Computed values

Q: What does HSE06 give for the orthorhombic Cu5Ge(100) surface (Cmmm) (5.5 Å film) (remark: doubtful)?
A: The density of states within about 0.2 eV of the Fermi energy is 0.363 states/eV per atom.

Task: estimate the r2SCAN result for the monoclinic SrRhBi(010) surface (P2_1/m) (6.8 Å film).
Answer: density of states within about 0.2 eV of the Fermi energy 0.859 states/eV per atom